With band alignment in G0W0 (on r2SCAN's bands), we obtain for a (101) slab of monoclinic Ra₂Ba₂O(O₂)₃ (space group C2/m) (remark: the crystal distorts in a learned potential) an IP (G0W0, most stable surface) of 5.67 eV and an electron affinity χ at the G_0W_0 level of 0.86 eV.